We ran r²SCAN on Sc2O [I41/amd] and found that its elastic stiffness constant C11 is 218 GPa, its elastic stiffness constant C12 is 101 GPa, its elastic stiffness constant C13 is 66.9 GPa, its elastic stiffness constant C33 is 190 GPa, its elastic stiffness constant C44 is 82.5 GPa and its elastic stiffness constant C66 is 84.0 GPa.

When ordered BaMgGe0.5Si0.5 [P-6m2] is calculated with r²SCAN, the elastic stiffness constant C11 is 89.6 GPa, the elastic stiffness constant C12 is 20.7 GPa, the elastic stiffness constant C13 is 19.0 GPa, the elastic stiffness constant C33 is 47.0 GPa and the elastic stiffness constant C44 is 28.8 GPa.

When CoNi2InN [P4/mmm] is calculated with r²SCAN, the elastic stiffness constant C11 is 283 GPa, the elastic stiffness constant C12 is 156 GPa, the elastic stiffness constant C13 is 140 GPa, the elastic stiffness constant C33 is 356 GPa, the elastic stiffness constant C44 is 65.9 GPa and the elastic stiffness constant C66 is 58.0 GPa.

When Y6AsP2Se3 [C2/m] is calculated with r²SCAN, the elastic stiffness constant C44 is 84.3 GPa, the elastic stiffness constant C55 is 48.1 GPa, the elastic stiffness constant C66 is 43.2 GPa, the elastic stiffness constant C15 is 19.7 GPa, the elastic stiffness constant C25 is -9.6 GPa and the elastic stiffness constant C35 is -6.7 GPa.